According to transition-state theory on HSE06-D3(BJ)//r2SCAN+rVV10 (no better than guessing on published processes), the initial uptake of PH3 with no inhibitor on 2×1 reconstruction of Si(100) saturated with one Cl per dimer atom, compared against amorphous SiO₂ carrying 4.1 OH per nm² (precursor at 10 Pa) (remark: r2SCAN+rVV10 missed its lab check on sticking probabilities; first steps on ideal surfaces, not a film's selectivity; one patch of a glass that a learned potential made; the limits are for a further step that takes 1 s or no time; the slab has a lower form; this approach missed its lab check on selectivity) has a lower limit of the log10 uptake rate ratio (Cl-terminated Si/SiO₂) at 400 °C of 8.3, a lower limit of the log10 uptake rate ratio (Cl-terminated Si/SiO₂) at 500 °C of 7.2, a lower limit of the log10 uptake rate ratio (Cl-terminated Si/SiO₂) at 600 °C of 6.3, a high end of the range of log10(rate of uptake on Si with Cl termination / rate on SiO₂) at 400 °C of 12.4, a high end of the range of log10(rate of uptake on Si with Cl termination / rate on SiO₂) at 500 °C of 11.9 and a high end of the range of log10(rate of uptake on Si with Cl termination / rate on SiO₂) at 600 °C of 10.6.